| formula | system | functional | remark | result |
|---|---|---|---|---|
| hydroxylated m-ZrO₂(1̄11), bridging OH coverage 4.5 nm⁻² | reaction O-H* + HfI4 → O-HfI3* + HI, 1.33 nm² cell, gas at 10 Pa | transition-state theory on rev-vdW-DF2//r2SCAN+rVV10 | not checked against measurements; other bonds change too | E_a,des of the gaseous product at 250 °C (Arrhenius) 0.44 eV; common logarithm of k_des in s⁻¹ for the volatile product at 250 °C 11.0 |
| non-crystalline InGaZnO₄ formed by cooling at 270 kelvin per picosecond | In atom (bonded to 6 O; to 5 O without the defect; 2.73 Å from the defect) at interstitial H (charge -1; as a hydroxyl; nearest metals In at 2.7 Å, In at 2.8 Å, Ga at 3.2 Å, In at 3.5 Å and Zn at 3.5 Å) | LAK on r2SCAN geometries | such values missed their lab check, which had only other elements; a learned potential made the glass; it may ionize in a larger cell; metals trap two of the electrons, and in HSE06 such forms are almost never as stable as charge +1 | ¹¹⁵In NQCC (C_Q) 225 MHz |
| process CF₃CHO(g) + e⁻ → CF₃CO(g) + H⁺(g) + 2e⁻ | parent molecule: trifluoroacetaldehyde | ωB97M-V//ωB97X-D3(BJ) | - | 0 K thermochemical threshold energy 17.35 eV |
| Si(001)-(2×1):H surface | band of the Ge-H stretch of GeH2 bonded to two Si (the lower in wavenumber of 2 such; one mode per cell) at the reacting site before the step H* + H* → H2(g) (with one atom from each of two neighbouring top atoms that aren't dimerised (SiH-H and GeH-H); each site atom also has an outer H), 2.4 nm² cell | rev-vdW-DF2 | - | harmonic vibrational wavenumber ν̃ 1999 cm⁻¹ |
| shorted MFM capacitor with a Pca21 ZrO₂(001) ferroelectric layer and SrVO₃(001) electrodes (VO₂ termination) | 8 cation planes thick, cubic perovskite SrVO3 strained to fit the film, abrupt single-domain model, polarization counted from cubic fluorite | RPBE on r2SCAN+rVV10 geometries | the same calculation in HSE06 missed its lab check; the electrode is strained by up to 6.3%; an electrode reconstructed; sensitive to spin | electron injection barrier at the electrode from which the polarization points away 1.13 eV; electron Schottky barrier height with polarization pointing toward the interface 2.18 eV; hole Schottky barrier height with polarization pointing away from the interface 2.83 eV; hole Schottky barrier height with polarization pointing toward the interface 1.79 eV |
| Si dangling bond (backed by three Si) with added H near the interface of SiO2 on Si(001) (model 3) | 0.9 Å into the Si from interface 2 | HISS | one site in one model; shallow levels aren't counted; a lower structure may be missing | stable charge q for E_V ≤ E_F ≤ E_C of Si 0.00 e |
| aqueous cleavage of the Si-O bond of Si(OH)-O at a bridgehead of the cage Si(OSiH2O)3SiH (a cluster model of SiO2) by acid hydrolysis with H3O⁺ | 3 further explicit waters, etchant at 1 mol/L, an alternative to the lowest path found, associative path | ωB97M-V/C-PCM//B3LYP-D4 | this method missed its lab check; probably too high, as the hydronium must stay beside the bond | activation free energy at 25 °C (largest rise from the reactants or any earlier minimum) 98.2 kJ mol⁻¹ |
| gas-phase reaction Hf(CH3O)3Cp + SiH(NH2)3 → HfH(CH3O)3 + Si(NH2)3(cyclo[CHCHCHCHCH]) | second reactant: a molecular model of a hydride on nitride; surface modeled: silicon nitride | ωB97M-V//ωB97X-D3(BJ) | not checked against measurements | ΔH_rxn at 298 K 140.7 kJ mol⁻¹; Gibbs free energy of the products relative to the reactants at 100 °C and 1 bar 134.8 kJ mol⁻¹; Gibbs free energy of the products relative to the reactants at 200 °C and 1 bar 133.2 kJ mol⁻¹; Gibbs free energy of the products relative to the reactants at 300 °C and 1 bar 131.5 kJ mol⁻¹; Gibbs free energy of the products relative to the reactants at 400 °C and 1 bar 129.8 kJ mol⁻¹ |